Q: What does DFT-r2SCAN give for tetragonal Y2RuIr [#123]?
A: The hyperbolic window width is 0.00 eV and the mean interband ε″ (800–2500 nm) is 31.

Task: estimate the DFT-r2SCAN result for LaNiPtAl [R3m].
Answer: hyperbolic window width 0.00 eV and mean interband ε″ (800–2500 nm) 29